{"compound": "ordered Cd0.25Hg0.5Zn0.25Te", "space_group": "R3m", "method": "DFT (PBEsol)", "B_0 [GPa]": 43}
{"compound": "CuGaSTe", "space_group": "I212121", "method": "SevenNet-l3i5 (machine-learned potential)", "B_0 [GPa]": 59}
{"compound": "RuCoAl", "space_group": "Cmcm", "method": "hybrid DFT (HSE06)", "B_0 [GPa]": 179}
{"compound": "Zn7SeTe6", "space_group": "R3m", "method": "PET-OMAD-S (machine-learned potential)", "B_0 [GPa]": 50}
{"compound": "KInSe2", "space_group": "I-4m2", "method": "DFT (PBEsol)", "B_0 [GPa]": 30}
{"compound": "SrNbO2", "space_group": "R-3m", "method": "PET-OMat-S (machine-learned potential)", "B_0 [GPa]": 143}
{"compound": "BaBS3", "space_group": "P1", "method": "DFT (PBEsol)", "B_0 [GPa]": 28}
{"compound": "CuAl5", "space_group": "Pmmm", "method": "PET-OMAD-S (machine-learned potential)", "B_0 [GPa]": 88}
{"compound": "PbSiGe2", "space_group": "C2/m", "method": "PET-OMAD-S (machine-learned potential)", "B_0 [GPa]": 53}
{"compound": "Cd3Hg3SeTe5", "space_group": "Pmm2", "method": "PET-OMat-S+D3(BJ) (machine-learned potential)", "B_0 [GPa]": 41}
{"compound": "Ba3Ga2O6", "space_group": "I4/mmm", "method": "DFT (PBEsol)", "B_0 [GPa]": 108}
{"compound": "CoNiCu", "space_group": "Imm2", "method": "DFT (PBEsol)", "B_0 [GPa]": 210}
{"compound": "W2SiGe", "space_group": "P2/m", "method": "hybrid DFT (HSE06)", "B_0 [GPa]": 223}
{"compound": "SrRh2Zn", "space_group": "R-3m", "method": "SevenNet-l3i5 (machine-learned potential)", "B_0 [GPa]": 65}
{"compound": "SrCaRu2P2", "space_group": "Imma", "method": "DFT (PBEsol)", "B_0 [GPa]": 42}
{"compound": "AgNi2Cu3", "space_group": "P6/mmm", "method": "PET-OMat-S (machine-learned potential)", "B_0 [GPa]": 134}
{"compound": "In5Ga2N7", "space_group": "R3m", "method": "DFT (PBEsol)", "B_0 [GPa]": 145}
{"compound": "MgYFe4", "space_group": "F-43m", "method": "hybrid DFT (HSE06)", "B_0 [GPa]": 81}
{"compound": "Ta3Mg", "space_group": "P4/mmm", "method": "GAM", "B_0 [GPa]": 141}
{"compound": "TaWNb2C4", "space_group": "P3m1", "method": "DFT (PBEsol)", "B_0 [GPa]": 319}
{"compound": "MgGa2Se2Te2", "space_group": "C2", "method": "MACE-MPA-0 (machine-learned potential)", "B_0 [GPa]": 32}
{"compound": "NaLi2LaP2", "space_group": "P-3m1", "method": "DFT-LDA", "B_0 [GPa]": 59}
{"compound": "Sb2Te3", "space_group": "P21/m", "method": "DFT (PBEsol)", "B_0 [GPa]": 24, "experimental value": "Sb2Te3 (R-3m): bulk modulus = 44.8 GPa (single crystal)"}
{"compound": "Hf4C3N", "space_group": "P4/mmm", "method": "DFT (PBEsol)", "B_0 [GPa]": 258}
{"compound": "Sc2InYN4", "space_group": "P2/m", "method": "DFT (PBEsol)", "B_0 [GPa]": 190}
{"compound": "MgCoNi2C", "space_group": "P4/mmm", "method": "PET-OMat-S (machine-learned potential)", "B_0 [GPa]": 182}
{"compound": "Mg3Y4Al", "space_group": "P4/mmm", "method": "DFT (PBEsol)", "B_0 [GPa]": 49}
{"compound": "TlMgInCl6", "space_group": "P312", "method": "DFT (PBEsol)", "B_0 [GPa]": 21}
{"compound": "Al5Ge", "space_group": "Cmmm", "method": "MACE-MPA-0 (machine-learned potential)", "B_0 [GPa]": 74}
{"compound": "LaAgCdP2", "space_group": "P3m1", "method": "PET-OMat-S (machine-learned potential)", "B_0 [GPa]": 71}
{"compound": "MgThI6", "space_group": "P-31m", "method": "BEEF-vdW", "B_0 [GPa]": 7}
{"compound": "MgGa2SnAs4", "space_group": "I-42m", "method": "DFT (PBEsol)", "B_0 [GPa]": 59}